At the r²SCAN+rVV10 with HSE06 band edges level, the Mo vacancy (VMo) in WMoSe₄ [P6̄m2, #187] shows a number of unpaired electrons (q = 0) of 2, a number of unpaired electrons (q = -1) of 3, a number of unpaired electrons (q = -2) of 4 and a number of unpaired electrons (q = -3) of 1.
At the r²SCAN with HSE06 band edges level, an Al dopant on a Hf site (AlHf) in Ca₂HfZrO₆ [P2₁/c, #14] (remark: further charges may be stable) shows a number of unpaired electrons (q = +2) of 1, a number of unpaired electrons (q = 0) of 1 and a number of unpaired electrons (q = -1) of 0.00.
According to r²SCAN+rVV10 with HSE06 band edges, a Cl dopant on a Se site (ClSe) in Ba₂TeSe₂ [I4/mmm, #139] has a number of unpaired electrons (q = +1) of 0.00, a number of unpaired electrons (q = 0) of 1 and a number of unpaired electrons (q = -1) of 0.00.
According to r²SCAN with HSE06 band edges, Ca vacancy in Ca3Al2N4 [C2/c] (site 4e at 0 0.1 0.25) has a number of unpaired electrons (q = -1) of 1 and a number of unpaired electrons (q = -2) of 0.00.